compound & system & functional & remark & result \\
\hline
Cd-doped tetragonal (P42/nmc) ZrO$_{2}$ with Cd on 9.38% of cation sites and compensating vacancies on 4.69% of O sites & fully relaxed, single Zr$_{29}$Cd$_{3}$O$_{61}$ SQS & r2SCAN+rVV10 & the tetragonal cell is distorted, and is tetragonal only on average & ⟨Z*⟩ of Cd 2.57 e; ⟨Z*⟩ of Zr 5.38 e; ⟨Z*⟩ of O -2.68 e \\
polar Pca2₁ phase of HfO$_{2}$ with 6.25 cat.% Cd and compensating vacancies on 3.12% of O sites & fully relaxed, single Hf$_{30}$Cd$_{2}$O$_{62}$ SQS & r2SCAN+rVV10 & - & ⟨Z*⟩ of Cd 2.45 e; ⟨Z*⟩ of Hf 5.16 e; ⟨Z*⟩ of O -2.57 e \\